We ran LAK on r2SCAN geometries on a Ga atom (neighbours O at 1.84, 1.84 and 1.86 Å; H at 1.56 Å; nearest metal Ga at 3.04 Å; 1.56 Å from the defect) at an O vacancy holding one H (charge 0; as H on metal; the missing O was bonded to 4 Ga; nearest metals Ga at 1.7 Å, Ga at 2.2 Å, Ga at 2.2 Å, Ga at 2.3 Å and Ga at 3.4 Å) in a-Ga2O3 (remark: not checked against measurements; a learned potential made the glass; the isotropic part lacks core polarization; this form is never the stable one in HSE06) and found that its isotropic ⁶⁹Ga hyperfine coupling is 160 MHz, its principal ⁶⁹Ga hyperfine value (smallest in size) is 151 MHz, its principal ⁶⁹Ga hyperfine value (middle in size) is 152 MHz and its principal ⁶⁹Ga hyperfine value (largest in size) is 176 MHz.